DFT results

We ran r2SCAN+rVV10 on Cu2O(111) covered by CuSe2(001), coincidence cell 2 (remark: this method failed a lab check: work of separation) and found that its work of interfacial separation is 1.08 J/m².